{"formula": "ScSbSeTe2", "sg": "R3m", "case": "2D form, 2 monolayers", "xc": "DFT (LDA)", "remark": "doubtful", "electron affinity (EA) [eV]": 5.8}
{"formula": "Mg2SrN2", "sg": "P-3m1", "case": "(11-20) slab, 3.6 Å slab", "xc": "DFT-PBE", "electron affinity (EA) [eV]": 2.6}
{"formula": "InGaS3", "sg": "C2/m", "case": "(001) surface, 7.0 Å film", "xc": "DFT-r2SCAN", "remark": "doubtful: a label or description may not fit the structure that was computed", "electron affinity (EA) [eV]": 4.0}
{"formula": "hafnium zirconate (HfZrO4)", "case": "2D form", "xc": "DFT-r2SCAN", "electron affinity (EA) [eV]": 3.1}
{"formula": "BiSbSe2Te", "case": "2D form", "xc": "DFT (LDA)", "electron affinity (EA) [eV]": 4.9}
{"formula": "HfSSe", "case": "2D form", "xc": "DFT-PBEsol", "electron affinity (EA) [eV]": 5.1}
{"formula": "ThNa2F6", "sg": "P-62m", "case": "(10-10) slab, 20.7 Å slab", "xc": "r2SCAN+D4", "electron affinity (EA) [eV]": 1.1}
{"formula": "Sc4InN5", "sg": "C2/m", "case": "(110) surface, 12.1 Å film", "xc": "HSEsol", "electron affinity (EA) [eV]": 2.7}